DFT results

Formula & Symmetry & Theory & Remark & Result \\
\hline
In$_4$GaSn$_2$ & R$\bar{3}$m & r²SCAN & - & volume-normalized absorption cross section of a small nanosphere in water (400–700 nm) 7.7 μm²/μm³; volume-normalized absorption cross section of a small nanosphere in water (700–1350 nm) 1.9 μm²/μm³ \\
BaCaCdSb2 & Cmc21 & r2SCAN+rVV10 shifted to the HSE06 gap & - & refractive index at 589 nm for light polarized along a 4.49; refractive index n along [010] at λ = 589 nm 4.36; n (E ∥ c, λ = 589 nm) 4.03 \\
CsKZnSn & P2$_1$/m & r2SCAN shifted to the HSE06 gap & - & n(0) 3.04; clamped-ion dielectric permittivity ε(∞) 9.26; n at 589 nm 4.07; static electronic birefringence 0.626; birefringence Δn at 589 nm 1.111; energy at which direct absorption first reaches 1 per micrometre 1.32 eV \\
Hf$_3$Au$_4$Ge$_2$ & P$\bar{6}$2m & r²SCAN & - & average interband ε₂ between 800 and 2500 nm 21 \\
Rh$_3$CuAl$_4$ & Pmmm & r²SCAN & - & Rh 4d partial density of states at the Fermi level per eV per Rh atom 0.54; Cu 3d partial density of states at the Fermi level per eV per Cu atom 0.14; Al 3p partial density of states at the Fermi level per eV per Al atom 0.22 \\
C$_2$H$_3$CdCl$_2$N$_3$S & P2$_1$/c & r2SCAN+rVV10 & - & ΔE$_f$ -0.36 eV/atom \\
ScCoBN & P4/nmm & r²SCAN & metallic, and in good metals electrons carry most of the heat & B/G 1.81; speed of longitudinal sound waves 8.57 km/s; v$_t$ 4.83 km/s; average speed of sound 5.37 km/s; Debye temperature 744 K; amorphous limit of the lattice thermal conductivity 2.2 W/(m·K) \\
AgGa$_5$Al$_2$ & P1 & r²SCAN & - & elastic constant C$_{11}$ 105 GPa; elastic constant C$_{12}$ 62.4 GPa; elastic constant C$_{13}$ 49.7 GPa; elastic constant C$_{22}$ 99.8 GPa; elastic constant C$_{23}$ 54.7 GPa; elastic constant C$_{33}$ 100 GPa \\